Calculated properties

The reaction O-H* + Y(MeCp)3 → O-Y(MeCp)2* + MeCpH (Y(MeCp)3 = tris(methylcyclopentadienyl)yttrium) at a full inhibitor layer of butanethiol (bound by BuSH + OH* → C4H9S* + H2O; 3.3 per nm²), less one molecule per cell, on amorphous HfO2 with 6.7 OH per nm² (1.19 nm² cell, gas at 10 Pa) was studied in transition-state theory on r2SCAN+rVV10 (remark: not checked against measurements; an unconfirmed saddle; one patch of a glass that a learned potential made; the separated products may be too high; with estimated vibrations), where its log10 of the net rate per site in s⁻¹, ignoring competing reactions (150 °C) equals 3.0, its log10 of the net rate per site in s⁻¹, ignoring competing reactions (250 °C) equals 3.0 and its log10 of the net rate per site in s⁻¹, ignoring competing reactions (350 °C) equals 2.2. Within transition-state theory on r2SCAN+rVV10, RuO4 adsorbed on a full inhibitor layer of butanoic acid (bound by nPrCOOH → C4H7O2* + ½ H2; 5.6 per nm²) on bare TiN(100) (1.78 nm² cell, gas at 10 Pa) (remark: not checked against measurements; each molecule is taken to wait as the bound ion; the adsorbed precursor is ionized, so this holds only at about one per cell; with estimated vibrations) is found to have a log10 of the equilibrium fractional coverage by the intact molecule, ignoring reactions (250 °C) of -0.3. Bis(cyclopentadienyl)dihydridomolybdenum adsorbed on a full inhibitor layer of butanethiol (bound by BuSH → C4H9S* + ½ H2; 6.1 per nm²), less one molecule per cell, on bare W(110) (1.48 nm² cell, gas at 10 Pa) was studied in transition-state theory on r2SCAN+rVV10 (remark: not checked against measurements; the reference layer relaxed to a lower form; with estimated vibrations), where its log10 of the equilibrium fractional coverage by the intact molecule, ignoring reactions (250 °C) equals -8.4. Dicarbonyl(cyclopentadienyl)cobalt adsorbed on a full inhibitor layer of aniline (bound by aniline → C6H6N* + ½ H2; 5.4 per nm²) on clean Cu(111) (surface cell area 1.48 nm²) was studied in r2SCAN+rVV10, where its shortest distance from the molecule's Co to an inhibitor's H equals 3.01 Å, its height of the precursor's Co above the undisturbed layer's top heavy atom equals 3.4 Å and its net Bader charge of the adsorbed molecule equals 0.00 e.